(001) monoclinic ordered IrGe0.75Si0.25 surface (space group No. 6), Ge termination above Ir; r2SCAN meta-GGA; surface energy γ̄ (mean of top and bottom surfaces) 1.62 J m⁻²; mean tensile surface stress averaged over in-plane directions -0.7 N/m
(211) cubic Zn4P6N12Te surface (space group No. 217), a half-occupied layer of N termination above N and, on the other side, a half-occupied layer of N termination above 2 P; r2SCAN meta-GGA; surface energy γ̄ (mean of top and bottom surfaces) 2.02 J m⁻²; mean tensile surface stress averaged over in-plane directions 0.1 N/m
(10-12) purple bronze TlMo6O17 surface, O termination above O, Tl (out of TlO) and MoO and, on the other side, O termination above O, O (out of TlO) and MoO; r2SCAN meta-GGA; surface energy γ̄ (mean of top and bottom surfaces) 0.66 J m⁻²; mean tensile surface stress averaged over in-plane directions 0.8 N/m
(20-1) monoclinic Cu2CdSnSeS3 surface (space group No. 8), CdSnS2 termination above Cu2SeS and, on the other side, Cu2SeS termination above CdSnS2; r2SCAN meta-GGA; surface energy γ̄ (mean of top and bottom surfaces) 0.50 J m⁻²; mean tensile surface stress averaged over in-plane directions 0.5 N/m
(100) tetragonal Pd5SnP surface (space group No. 123), Pd3P termination above Pd2Sn and, on the other side, Pd2Sn termination above Pd3P; r2SCAN meta-GGA; surface energy γ̄ (mean of top and bottom surfaces) 1.29 J m⁻²; mean tensile surface stress averaged over in-plane directions 1.8 N/m
(001) triclinic ZnGa2TeS3 surface (space group No. 1), a half-occupied layer of Ga termination above 2 S and, on the other side, a half-occupied layer of Ga termination above Te; r2SCAN meta-GGA; surface energy γ̄ (mean of top and bottom surfaces) 0.69 J m⁻²; empty surface state depth below EC 0.47 eV; mean tensile surface stress averaged over in-plane directions 0.1 N/m
(100) cubic Ta6VPt surface (space group No. 200), Ta termination above Ta2V and, on the other side, Ta2Pt termination above Ta; r2SCAN meta-GGA; surface energy γ̄ (mean of top and bottom surfaces) 2.83 J m⁻²; mean tensile surface stress averaged over in-plane directions 2.5 N/m
(0001) hexagonal GdAuSn surface (space group No. 186), Gd termination above Au and, on the other side, Sn termination above Au; r2SCAN meta-GGA; surface energy γ̄ (mean of top and bottom surfaces) 1.26 J m⁻²; mean tensile surface stress averaged over in-plane directions 0.2 N/m
(001) tetragonal Hf2Hg surface (space group No. 139), Hf termination above Hf and, on the other side, Hg termination above Hf; r2SCAN meta-GGA; surface energy γ̄ (mean of top and bottom surfaces) 1.52 J m⁻²; mean tensile surface stress averaged over in-plane directions 2.2 N/m
(010) monoclinic Y4In2O surface (space group No. 11), 2 Y termination above Y2In2O and, on the other side, Y2In2O termination above 2 Y; r2SCAN meta-GGA; surface energy γ̄ (mean of top and bottom surfaces) 1.15 J m⁻²; mean tensile surface stress averaged over in-plane directions 0.3 N/m
(100) tetragonal ordered Ba0.8Sr0.2SnO3 surface (space group No. 123), Ba4SrO5 termination above Sn5O10 and, on the other side, Sn5O10 termination above Ba4SrO5; r2SCAN meta-GGA; surface energy γ̄ (mean of top and bottom surfaces) 1.21 J m⁻²; filled surface-state position with respect to the VB maximum 0.22 eV; empty surface state depth below EC 0.76 eV; mean tensile surface stress averaged over in-plane directions 2.1 N/m
Zr5CuBi3 (space group P63/mcm), (0001) surface, ending in Zr3Bi3 over Zr2Cu and, on the other side, ending in Zr2Cu over Zr3Bi3; r2SCAN meta-GGA; surface energy γ̄ (mean of top and bottom surfaces) 1.32 J m⁻²; mean tensile surface stress averaged over in-plane directions 1.4 N/m
(001) orthorhombic Ta3SiN surface (space group No. 63), Ta termination above N and, on the other side, TaSi termination above Ta; r2SCAN meta-GGA; surface energy γ̄ (mean of top and bottom surfaces) 2.49 J m⁻²; mean tensile surface stress averaged over in-plane directions 4.0 N/m
(11-20) hexagonal Hf3Zr3GaSb2 surface (space group No. 189), 2 Hf termination above GaSb2 and, on the other side, Hf termination above 2 Zr; r2SCAN meta-GGA; surface energy γ̄ (mean of top and bottom surfaces) 1.80 J m⁻²; mean tensile surface stress averaged over in-plane directions 1.0 N/m
La2Ni5C3 (space group P4/mbm), (110) surface, ending in C over La2C2 and, on the other side, ending in 2 Ni over La; r2SCAN meta-GGA; surface energy γ̄ (mean of top and bottom surfaces) 1.95 J m⁻²; mean tensile surface stress averaged over in-plane directions 1.9 N/m
(10-11) rhombohedral Zr5C4O surface (space group No. 166), a half-occupied layer of C termination above Zr and O and, on the other side, a half-occupied layer of C termination above Zr, C, Zr, C, Zr and C; r2SCAN meta-GGA; surface energy γ̄ (mean of top and bottom surfaces) 2.87 J m⁻²; mean tensile surface stress averaged over in-plane directions -0.5 N/m
MgTiCo4 (space group F-43m), (111) surface, ending in half a plane of Mg over 3 Co and, on the other side, ending in half a plane of Mg over Co; r2SCAN meta-GGA; surface energy γ̄ (mean of top and bottom surfaces) 2.17 J m⁻²; mean tensile surface stress averaged over in-plane directions 2.1 N/m
(10-10) hexagonal Ba5V3O12F surface (space group No. 176), BaO2 termination above Ba2O and, on the other side, Ba termination above O; r2SCAN meta-GGA; surface energy γ̄ (mean of top and bottom surfaces) 0.78 J m⁻²; filled surface-state position with respect to the VB maximum 0.92 eV; empty surface state depth below EC 0.16 eV; mean tensile surface stress averaged over in-plane directions -0.2 N/m
permingeatite (Cu3SbSe4), (110) face, a half-occupied layer of Se termination above 2 Cu and, on the other side, a half-occupied layer of Se termination above CuSbSe2; r2SCAN meta-GGA; surface energy γ̄ (mean of top and bottom surfaces) 0.36 J m⁻²; mean tensile surface stress averaged over in-plane directions 0.4 N/m
(10-10) hexagonal Mg2PtSi surface (space group No. 194), 2 Si termination above Mg2Pt and, on the other side, Mg2Pt termination above Mg2Pt; r2SCAN meta-GGA; surface energy γ̄ (mean of top and bottom surfaces) 1.28 J m⁻²; mean tensile surface stress averaged over in-plane directions 1.1 N/m
(112) tetragonal SrPdSn3 surface (space group No. 107), Pd termination above SrSn2 and, on the other side, Sn termination above SrSn2; r2SCAN meta-GGA; surface energy γ̄ (mean of top and bottom surfaces) 0.60 J m⁻²; mean tensile surface stress averaged over in-plane directions 0.9 N/m
(101) tetragonal Hf2CuAu surface (space group No. 99), Hf termination above Hf and Au and, on the other side, Cu termination above Au; r2SCAN meta-GGA; surface energy γ̄ (mean of top and bottom surfaces) 1.99 J m⁻²; mean tensile surface stress averaged over in-plane directions 2.0 N/m
(33-1) monoclinic Zn3TeS2 surface (space group No. 9), Zn termination above Zn2TeS2 and, on the other side, Zn2TeS2 termination above Zn; r2SCAN meta-GGA; surface energy γ̄ (mean of top and bottom surfaces) 0.42 J m⁻²; mean tensile surface stress averaged over in-plane directions 0.3 N/m
(001) monoclinic CuHg2InSe4 surface (space group No. 8), a half-occupied layer of Cu termination above Se and, on the other side, a half-occupied layer of Cu termination above Hg; r2SCAN+rVV10; surface energy γ̄ (mean of top and bottom surfaces) 0.41 J m⁻²; mean tensile surface stress averaged over in-plane directions 0.0 N/m
(001) monoclinic Ca4Fe9O17 surface (space group No. 5), O termination above Fe3O and, on the other side, 3 O termination above Fe; r2SCAN meta-GGA; surface energy γ̄ (mean of top and bottom surfaces) 1.20 J m⁻²; mean tensile surface stress averaged over in-plane directions 2.3 N/m
(111) rocksalt LuSe surface (space group No. 225), Se termination above Lu and, on the other side, Lu termination above Se; r2SCAN meta-GGA; surface energy γ̄ (mean of top and bottom surfaces) 0.85 J m⁻²; mean tensile surface stress averaged over in-plane directions 1.1 N/m
LiVO(PO4) (space group Pnma), (100) surface, ending in O over O, 2 Li and O and, on the other side, ending in O over O2P; r2SCAN+U; surface energy γ̄ (mean of top and bottom surfaces) 1.06 J m⁻²; filled surface-state position with respect to the VB maximum 0.25 eV; empty surface state depth below EC 0.42 eV; mean tensile surface stress averaged over in-plane directions 1.8 N/m
(110) monoclinic Cu2ZnSnTe2Se2 surface (space group No. 5), a half-occupied layer of Zn termination above Se and, on the other side, a half-occupied layer of Zn termination above Te; r2SCAN+rVV10; surface energy γ̄ (mean of top and bottom surfaces) 0.60 J m⁻²; mean tensile surface stress averaged over in-plane directions -0.1 N/m
(100) cubic Sc6Sn2O surface (space group No. 225), Sc2Sn2 termination above Sc4O and, on the other side, Sc4O termination above Sc2Sn2; r2SCAN meta-GGA; surface energy γ̄ (mean of top and bottom surfaces) 1.12 J m⁻²; mean tensile surface stress averaged over in-plane directions 2.1 N/m
Tb6CoTe2 (space group Pmc21), (001) surface, ending in half a plane of Tb over Tb and Tb and, on the other side, ending in half a plane of Tb over Tb and Te; r2SCAN+rVV10; surface energy γ̄ (mean of top and bottom surfaces) 1.05 J m⁻²; mean tensile surface stress averaged over in-plane directions 0.6 N/m
4Hb-TaSe2 (space group P63/mmc), (0001) surface, ending in Se over Ta; r2SCAN+rVV10; surface energy γ̄ (mean of top and bottom surfaces) 0.21 J m⁻²; cleavage energy per unit area 26.3 meV Å⁻²; mean tensile surface stress averaged over in-plane directions 0.0 N/m
(001) monoclinic ZnInGeAs3 surface (space group No. 8), a half-occupied layer of Zn termination above As; r2SCAN+rVV10; surface energy γ̄ (mean of top and bottom surfaces) 1.02 J m⁻²; mean tensile surface stress averaged over in-plane directions 0.6 N/m